Task: estimate the HSE06 + SOC result for holes in half-Heusler TiNiSn.
Answer: thermoelectric power at 300 K and a carrier density of 1e+18 cm⁻³ 664 μV K⁻¹, thermoelectric power at 300 K and a carrier density of 1e+19 cm⁻³ 466 μV K⁻¹, thermoelectric power at 300 K and a carrier density of 1e+20 cm⁻³ 268 μV K⁻¹ and thermoelectric power at 300 K and a carrier density of 1e+21 cm⁻³ 88 μV K⁻¹

Q: What does HSE06 + SOC give for holes in Sn(NH₂)₂F₂ in C2/m, #12?
A: The thermoelectric power at 300 K and a carrier density of 1e+18 cm⁻³ is 689 μV K⁻¹, the thermoelectric power at 300 K and a carrier density of 1e+19 cm⁻³ is 491 μV K⁻¹, the thermoelectric power at 300 K and a carrier density of 1e+20 cm⁻³ is 295 μV K⁻¹ and the thermoelectric power at 300 K and a carrier density of 1e+21 cm⁻³ is 110 μV K⁻¹.

Q: What does HSE06 + SOC give for holes in SnNb3S6 in P63/mcm?
A: The thermoelectric power at 300 K and a carrier density of 1e+18 cm⁻³ is 10 μV K⁻¹, the thermoelectric power at 300 K and a carrier density of 1e+19 cm⁻³ is 10 μV K⁻¹, the thermoelectric power at 300 K and a carrier density of 1e+20 cm⁻³ is 10 μV K⁻¹ and the thermoelectric power at 300 K and a carrier density of 1e+21 cm⁻³ is 8 μV K⁻¹.

Task: estimate the r2SCAN + SOC result for holes in Zn₂P₂Se₆ in R3̄, #148.
Answer: thermoelectric power at 300 K and a carrier density of 1e+18 cm⁻³ 598 μV K⁻¹, thermoelectric power at 300 K and a carrier density of 1e+19 cm⁻³ 400 μV K⁻¹, thermoelectric power at 300 K and a carrier density of 1e+20 cm⁻³ 203 μV K⁻¹ and thermoelectric power at 300 K and a carrier density of 1e+21 cm⁻³ 43 μV K⁻¹

Q: What does r2SCAN + SOC give for holes in C5H4Cl2Cu3N3 in P21/m (remark: The undoped crystal's own electrons and holes change the coefficient by 10 μV/K or more up to 10¹⁸ per cm³ at 600 K and up to 10²⁰ at 900 K, and the second set's often at heavier doping and lower temperature too. Those values, of which some even have their sign reversed, hang on the gap, and on giving electrons and holes the same relaxation time. r2SCAN usually makes a gap too narrow. HSE06 gives these bands a gap of 2.11 eV; The holes are so heavy that they may hop rather than move in bands, which the calculation assumes)?
A: The thermoelectric power at 300 K and a carrier density of 1e+18 cm⁻³ is 768 μV K⁻¹, the thermoelectric power at 300 K and a carrier density of 1e+19 cm⁻³ is 569 μV K⁻¹, the thermoelectric power at 300 K and a carrier density of 1e+20 cm⁻³ is 371 μV K⁻¹ and the thermoelectric power at 300 K and a carrier density of 1e+21 cm⁻³ is 169 μV K⁻¹.

Task: estimate the r2SCAN + SOC result for holes in ordered Hf₀.₅Zr₀.₅S₃ in Pm, #6.
Answer: thermoelectric power at 300 K and a carrier density of 1e+18 cm⁻³ 607 μV K⁻¹, thermoelectric power at 300 K and a carrier density of 1e+19 cm⁻³ 410 μV K⁻¹, thermoelectric power at 300 K and a carrier density of 1e+20 cm⁻³ 224 μV K⁻¹ and thermoelectric power at 300 K and a carrier density of 1e+21 cm⁻³ 83 μV K⁻¹

Q: What does r2SCAN + SOC give for holes in anorthite (CaAl2Si2O8) in P-1 (remark: The holes are so heavy that they may hop rather than move in bands, which the calculation assumes)?
A: The thermoelectric power at 300 K and a carrier density of 1e+18 cm⁻³ is 737 μV K⁻¹, the thermoelectric power at 300 K and a carrier density of 1e+19 cm⁻³ is 539 μV K⁻¹, the thermoelectric power at 300 K and a carrier density of 1e+20 cm⁻³ is 341 μV K⁻¹ and the thermoelectric power at 300 K and a carrier density of 1e+21 cm⁻³ is 150 μV K⁻¹.

Task: estimate the HSE06 + SOC result for electrons in Ti₃Ni₄Bi₂Sb₂ in I4̄2m, #121.
Answer: thermoelectric power at 300 K and a carrier density of 1e+18 cm⁻³ -540 μV K⁻¹, thermoelectric power at 300 K and a carrier density of 1e+19 cm⁻³ -345 μV K⁻¹, thermoelectric power at 300 K and a carrier density of 1e+20 cm⁻³ -171 μV K⁻¹ and thermoelectric power at 300 K and a carrier density of 1e+21 cm⁻³ -56 μV K⁻¹

Task: estimate the r2SCAN + SOC result for holes in KSr(CO₃)F in P6̄m2, #187.
Answer: thermoelectric power at 300 K and a carrier density of 1e+18 cm⁻³ 663 μV K⁻¹, thermoelectric power at 300 K and a carrier density of 1e+19 cm⁻³ 465 μV K⁻¹, thermoelectric power at 300 K and a carrier density of 1e+20 cm⁻³ 267 μV K⁻¹ and thermoelectric power at 300 K and a carrier density of 1e+21 cm⁻³ 80 μV K⁻¹

Task: estimate the HSE06 + SOC result for electrons in ScSe₂ in C2/m, #12.
Answer: thermoelectric power at 300 K and a carrier density of 1e+18 cm⁻³ -469 μV K⁻¹, thermoelectric power at 300 K and a carrier density of 1e+19 cm⁻³ -275 μV K⁻¹, thermoelectric power at 300 K and a carrier density of 1e+20 cm⁻³ -108 μV K⁻¹ and thermoelectric power at 300 K and a carrier density of 1e+21 cm⁻³ -32 μV K⁻¹

Q: What does HSE06 + SOC give for holes in cubic BaF2 in Fm-3m (remark: The holes are so heavy that they may hop rather than move in bands, which the calculation assumes)?
A: The thermoelectric power at 300 K and a carrier density of 1e+18 cm⁻³ is 884 μV K⁻¹, the thermoelectric power at 300 K and a carrier density of 1e+19 cm⁻³ is 685 μV K⁻¹, the thermoelectric power at 300 K and a carrier density of 1e+20 cm⁻³ is 487 μV K⁻¹ and the thermoelectric power at 300 K and a carrier density of 1e+21 cm⁻³ is 288 μV K⁻¹.

Task: estimate the r2SCAN + SOC result for electrons in C₇H₂Ag₂O₆ in C2/c, #15 (remark: The electrons are so heavy that they may hop rather than move in bands, which the calculation assumes).
Answer: thermoelectric power at 300 K and a carrier density of 1e+18 cm⁻³ -773 μV K⁻¹, thermoelectric power at 300 K and a carrier density of 1e+19 cm⁻³ -575 μV K⁻¹, thermoelectric power at 300 K and a carrier density of 1e+20 cm⁻³ -376 μV K⁻¹ and thermoelectric power at 300 K and a carrier density of 1e+21 cm⁻³ -179 μV K⁻¹